With hybrid DFT (HSE06), we obtain for a Ge dangling bond (backed by two Ge and one Si) with N in place of the Ge near the interface of SiO2 on relaxed Si0.25Ge0.75(001) (Si0.25Ge0.75 side of interface 2, d = 0.5 Å) (remark: one site in one model; not checked against measurements) a passivation reaction energy (negative if exothermic) exchanging atoms with N2 molecules and Ge (Fermi level at mid-gap of Si0.25Ge0.75) of -0.02 eV.